First-principles data

Task: estimate the PET-OMAD-S (machine-learned potential) result for Hf5Zr2C7 (hafnium zirconium carbide) [C2/m].
Answer: E_f -0.99 eV atom⁻¹